DFT results

- W2N (P63/mmc): Boltzmann equation in r²SCAN+rVV10 (remark: without scattering by electrons; metallic, and in good metals electrons carry most of the heat; the lattice part leaves out scattering by electrons, so may be too high) κ_e at 300 K (Wiedemann–Franz, r2SCAN) 33.00 W/m-K, κ_L,max/κ_L,min at 300 K (r2SCAN, BTE) 3.48, lattice thermal conductivity along the least conductive direction at 300 K (BTE, r2SCAN) 48.64 W/m-K, r2SCAN BTE lattice thermal conductivity at 300 K, averaged over x, y and z 129.05 W/m-K, average lattice thermal conductivity at 300 K for a grain size of 20 nm (r2SCAN+rVV10) 16.96 W/m-K